formula  symmetry  system  method  remark  result
amorphous InGaZnO₄ with a low mass density of 4.75 g cm⁻³  -  O atom (of a hydroxyl; neighbours Zn at 2.21 Å (which has 4 O), In at 2.26 Å (6 O), In at 2.43 Å (6 O); H at 0.973 Å; 0.97 Å from the defect) at interstitial H (charge +1; as a hydroxyl; nearest metals Zn at 2.6 Å, In at 2.6 Å, In at 2.7 Å, Ga at 3.3 Å and Ga at 3.6 Å)  r²SCAN ΔSCF  a learned potential made the glass; includes a lasting rearrangement of the glass; without the cell's charged background, about 0.2 eV higher per unit of positive charge  O 1s core-level binding energy shift relative to the O average in the defect-free film 1.59 eV
an isolated pair of neutral Al and Xe atoms  -  lowest electronic state found, relative to the separate atoms  scalar-relativistic r²SCAN  not checked against measurements  pair potential V(r) at r = 0.25 Å 7475.7 eV; pair potential V(r) at r = 0.3 Å 4987.3 eV; pair potential V(r) at r = 0.35 Å 3452.5 eV; pair potential V(r) at r = 0.4 Å 2436.0 eV; pair potential V(r) at r = 0.45 Å 1768.1 eV; pair potential V(r) at r = 0.5 Å 1318.7 eV
gas-phase reaction SiMe3(OMe) + H2O → SiMe2(OH)(OMe) + CH4  -  -  CCSD(T)//PBE0-D3(BJ)  not checked against measurements; the barrier from the reactants' complex may be much higher  enthalpy of activation, ΔH‡, at T = 298 K for a single step, with separated reactants as the zero of enthalpy 186.5 kJ mol⁻¹
diffusion of the Al self-interstitial along the coincidence interface of CoAl(110) with Si-terminated 3C-SiC(111)  -  matched at 8:11 surface cells, rotated by 12.4°, SiC strained by 3.1% and -3.3%  DFT (r2SCAN)  this method missed its lab check; an idealized interface; metastable, as the host can rebuild around the defect; the host has moments that may be an artifact; not relaxed in its magnetic state; may depend on the cell's width; the defect's lowest form includes an antisite, and might come apart; a path might leave an antisite behind; the interface was relaxed in a higher electronic state  excess migration barrier over bulk for the easiest direction 1.14 eV; migration barrier in the easiest direction minus the bulk's, plus the segregation energy -3.99 eV
β-Si₃N₄  P6₃/m, No. 176  Bi-on-Si substitution (Bi_Si), in its lowest form at each charge  DD-r²SCAN  not checked against measurements  defect relaxation volume in charge state -2 at E_F = E_VBM 11.6 Å³; defect relaxation volume in charge state -2 at E_F = E_CBM 7.1 Å³
a single Ru adatom on Cu(100) with Pt in a quarter of its top layer  -  -  r²SCAN+rVV10  the adatom is metastable, as it's lower once it enters or rearranges the surface; the added element's arrangement is assumed  energy change on exchange with a surface atom -0.448 eV
amorphous In₂O₃ (a-In₂O₃)  -  In atom (neighbours O at 2.04, 2.10, 2.13 and 2.25 Å; nearest metal In at 3.13 Å; 3.85 Å from the defect) at an O vacancy (charge +2; the missing O was bonded to 4 In; nearest metals In at 2.1 Å, In at 2.2 Å, In at 2.3 Å, In at 2.7 Å and In at 3.5 Å)  LAK ΔSCF on r²SCAN geometries  not checked against measurements; a learned potential made the glass; the structure isn't a minimum in HSE06; includes a lasting rearrangement of the glass; without the cell's charged background, about 0.2 eV higher per unit of positive charge  In 3d core-level binding energy shift relative to the In average in the defect-free film 0.57 eV
isolated neutral Co–Y diatomic system  -  lowest electronic state found, head-on collision, by centre-of-mass energy  scalar-relativistic MP2  not checked against measurements; less sure, as one determinant describes the pair poorly; far from CCSD(T), as second order isn't enough  minimum internuclear distance at a collision energy of 1 eV 1.448 angstrom; minimum internuclear distance at a collision energy of 3 eV 1.417 angstrom; minimum internuclear distance at a collision energy of 10 eV 1.335 angstrom
β-Ga₂O₃(010), hydroxylated, terminal OH 5.8 nm⁻², bridging OH 5.8 nm⁻²  -  reaction O-H* + ZnMe2 → O-ZnMe* + CH4 (first ligand exchange), 1.37 nm² cell  RPBE//r²SCAN+rVV10  not checked against measurements  adsorption energy before reaction (negative if bound) 0.26 eV; overall reaction energy, from separated reactants to separated products -1.32 eV; energy of the adsorbed products relative to the separated reactants, before desorption -1.17 eV; desorption energy of the gas-phase product -0.14 eV
layered hexagonal (held flat) AlN with Lu on 33.3% of the cation sites  -  clamped to the wurtzite phase's (0001) plane at -2% biaxial strain, one quasi-random Al32Lu16N48 cell  DFT (LDA)  the same calculation in HSE06 missed its lab check  computed electronic band gap (counting any defect levels) 1.42 eV
N on O's site in a stack of monoclinic HfO2(001) between TiN(111) electrodes  -  1.1 Å from the electrode's outer plane at interface 1, at a site bonded to 2 Hf + 1 Ti, 6.3×10¹³ per cm²  LAK  one site in one model; the defect moves or rebonds away from this site  Bader electron transfer from the defect to the electrode -1.03; Bader partial charge of N -1.83 e
CHC(O)O_ads on iridium (211)  -  -  RPBE//rev-vdW-DF2  the same calculation in rev-vdW-DF2 missed its lab check  formation energy w.r.t. CH₄(g) + H₂O(g) + H₂(g) 3.80 eV
interstitial H near the interface of amorphous SiO₂ on amorphous InGaZnO₄ (model 2)  -  2.0 Å into the amorphous SiO2 from interface 2, bonded to 1 O at charge +1, bonded to 1 Ga + 1 In at charge -1, Fermi level at the VBM of amorphous InGaZnO4, against H2 molecules  DFT (r2SCAN)  one site in one model; not checked against measurements  defect formation energy in charge state +1 -2.36 eV
ZrN  Fm3̄m, No. 225  interstitial Al (Alᵢ) diffusion  DFT (r2SCAN)  -  aluminum Bader net charge in the minimum-energy state 2.41 e; m_Al, lowest-energy state 0.0 Bohr magnetons; relaxation volume in the lowest-energy state 17.0 Å³; d_min(Al-N) in the lowest-energy configuration 1.86 angstrom; d_min(Al-Zr) in the lowest-energy configuration 2.40 angstrom
pristine W(110) compared to a-SiO₂ with a surface OH density of 4.1 per nm²  -  initial uptake of HfI4 with no inhibitor, precursor at 10 Pa  transition-state theory on rev-vdW-DF2//r²SCAN+rVV10 (no better than guessing on published processes)  this method missed its lab check on sticking probabilities; first steps on ideal surfaces, not a film's selectivity; one patch of a glass that a learned potential made; the reference surface relaxed to a lower form; the slab has a lower form; this approach missed its lab check on selectivity; uptake on W(110) may be too high  log10 uptake rate on W(110) minus log10 uptake rate on SiO₂ at 150 °C 0.0; log10 uptake rate on W(110) minus log10 uptake rate on SiO₂ at 250 °C 0.0; log10 uptake rate on W(110) minus log10 uptake rate on SiO₂ at 350 °C 0.2
the gas-phase dissociation Ti(OMe)3⁻ → Ti(OMe)2 + OCH3⁻  -  -  ωB97M-V//ωB97X-D3(BJ)  not checked against measurements; more diffuse functions might bind the anion more  dissociation energy at 0 K 3.14 eV
4H-SiC  -  B-on-C substitution (B_C), 4H polytype, quasi-cubic (k) C site, charge -1, no free-carrier scattering, 1e20 defects/cm³  HSE06 (partly with r²SCAN force constants) + T-matrix and Boltzmann transport  the same calculation in r2SCAN missed its lab check on dopants that give free carriers; the defect's scattering is probably a little low; the change in the bonds probably reaches beyond the atoms calculated  average phonon-defect scattering rate at 2 THz 0.012 ns⁻¹; average phonon-defect scattering rate at 3 THz 0.059 ns⁻¹; average phonon-defect scattering rate at 4 THz 0.19 ns⁻¹; average phonon-defect scattering rate at 6 THz 1.1 ns⁻¹; average phonon-defect scattering rate at 8 THz 7.8 ns⁻¹; average phonon-defect scattering rate at 12 THz 18 ns⁻¹
HfO₂:Zr (Pca2₁, Zr on 50% of cation sites)  -  stress-free, one quasi-random Hf16Zr16O64 cell, uniform polarization reversal with oxygen crossing the cation planes, through Pbcm  HSE06 on r²SCAN+rVV10 geometries  not checked against measurements  transition-state energy for polarization switching, relative to the initial polar state 181.5 meV per formula unit
Cu₂LuSi₂  I4/mmm, No. 139  r2SCAN structure  r²SCAN + Boltzmann transport with a constant mean free path  this method missed its lab check  Hall carrier density at 295 K from the absolute value of the average Hall coefficient 2.75 ×10²² cm⁻³; 295 K Hall mobility per nm of MFP 1.25 cm²/(V s)
ScBr₃ adsorbed on the Al/Sc-terminated Al₃Sc(111) surface  -  -  optB88-vdW//rev-vdW-DF2  the same calculation in rev-vdW-DF2 missed its lab check on binding energies  harmonic-oscillator adsorption free energy at 10 Pa, 200 °C -1.90 eV; harmonic-oscillator adsorption free energy at 10 Pa, 300 °C -1.62 eV; harmonic-oscillator adsorption free energy at 10 Pa, 400 °C -1.35 eV
interstitial H in amorphous In-Ga-Zn oxide (In:Ga:Zn = 1:1:2)  -  162-atom sample no. 1, Fermi level at the conduction band minimum, against ½H2  HISS  a learned potential made the glass; not checked against measurements  lowest defect formation energy over all sites, charge state +1 -0.37 eV; formation energy at the most stable site in charge state -1 (hydride only at charge -1) 0.27 eV
gaseous CFBrI2  -  name: bromofluorodiiodomethane  B2GP-PLYP-D3(BJ)//ωB97X-D3(BJ)  -  ionization energy without geometry relaxation 9.34 eV
gaseous Ta(NtBu)(NH2)  -  name: amido(tert-butylimido)tantalum  binary-encounter-Bethe (BEB) theory on Hartree-Fock orbitals with an ωB97M-V threshold  not checked against measurements; Hartree-Fock's electronic state may differ from DFT's  total electron-impact ionization cross section at the peak 20.9 Å²; electron energy at the peak of the ionisation cross section 70 eV
tetragonal Hf₀.₅Zr₀.₅O₂ in P42/nmc with La at 6.25% and Ga at 6.25% of the cation sites and O vacancies at 3.12% of the O sites for charge neutrality  -  stress-free, one quasi-random Hf14Zr14La2Ga2O62 cell  r²SCAN+rVV10  not checked against measurements  shortest axis of the pseudocubic unit cell 5.094 angstrom; intermediate-length cell edge in the pseudocubic setting 5.127 angstrom; longest edge of the pseudocubic cell 5.167 angstrom
single Zn atom on free-standing monolayer 1H-WS₂ with one S of the top layer substituted by O  -  where it lands from below  r²SCAN+rVV10  -  Q_B(Zn) 0.06 e; Hirshfeld spin population of Zn, N↑ − N↓ 0.00 Bohr magnetons; N↑ − N↓ 0 Bohr magnetons; distance of closest approach between Zn and S atoms 3.38 angstrom
gaseous Re(OH)2  -  name: dihydroxorhenium  PBE0-D3(BJ)//ωB97X-D3(BJ)  a ground state's spin is unsure  electronic energy difference E(doublet) − E(quartet) 0.13 eV; ΔE(quartet → sextet) excluding zero-point energy 0.07 eV
amorphous Si₃N₄ surface with 4.3 NH₂ and 4.3 NH groups per nm², as against an amorphous SiO₂ surface with 4.1 OH groups per nm²  -  initial uptake of HfCl4 after the inhibitor trimethoxy(propyl)silane (100 Pa; a full layer wherever it stays), precursor at 10 Pa  transition-state theory on HSE06-D3(BJ)//r²SCAN+rVV10 (no better than guessing on published processes)  r2SCAN+rVV10 missed its lab check on sticking probabilities; first steps on ideal surfaces, not a film's selectivity; one patch of a glass that a learned potential made; the slab has a lower form; this approach missed its lab check on selectivity; uptake on Si3N4 may be too high  log10 of the uptake selectivity for Si₃N₄ over SiO₂ (ratio of rates) at 150 °C 0.0; log10 of the uptake selectivity for Si₃N₄ over SiO₂ (ratio of rates) at 250 °C 0.0; log10 of the uptake selectivity for Si₃N₄ over SiO₂ (ratio of rates) at 350 °C 0.0
delta-ZrH₂  -  r2SCAN structure  HSE06 + Boltzmann transport with a constant mean free path  not checked against measurements; the lattice has imaginary phonons at 295 K in one or more functionals  transverse orbital magnetoresistance Δρ/ρ at Bλ = 100 T nm (averaged over three axes) 0.44 %; transverse orbital magnetoresistance Δρ/ρ at Bλ = 1000 T nm (averaged over three axes) 24 %; longitudinal orbital MR (three-axis average, field × mean free path = 100 T nm) 0.29 %; longitudinal orbital MR (three-axis average, field × mean free path = 1000 T nm) 10 %
the gas-phase dissociative ionization e⁻ + NHiPr → iPr + NH⁺ + 2 e⁻  -  parent molecule: isopropylaminyl radical  r²SCAN-D4//ωB97X-D3(BJ)  not checked against measurements; a ground state's spin is unsure  thermodynamic energy threshold E_thr at 0 K 16.78 eV
gas-phase dissociative ionization e⁻ + InMe(nPr) → InMe⁺ + nPr + 2 e⁻  -  -  ωB97M-V//ωB97X-D3(BJ)  not checked against measurements  thermodynamic energy threshold E_thr at 0 K 8.34 eV
reaction Co(CH₃)Cl* + H* → CoCl* + CH₄* on the Al/Co-terminated CoAl(110) surface  -  -  r²SCAN+rVV10//rev-vdW-DF2  this method puts whole depositions too far uphill; the energy of spin polarization is rev-vdW-DF2's; the program warned about an electronic state; the slab's lower magnetic state isn't used  ΔE of reaction with adsorbates at infinite separation 0.30 eV
reaction NbI5(g) + 2 SiHCl3(g) + 9/2 H2(g) → NbSi2(s) + 6 HCl(g) + 5 HI(g)  -  -  rev-vdW-DF2  this method missed its lab check, putting depositions too far uphill  ZPE-uncorrected reaction energy (electronic energies only) 6.09 eV; reaction Gibbs energy at 200 °C with all gaseous species at partial pressures of 1 bar 3.52 eV; reaction Gibbs energy at 300 °C with all gaseous species at partial pressures of 1 bar 3.02 eV; reaction Gibbs energy at 400 °C with all gaseous species at partial pressures of 1 bar 2.53 eV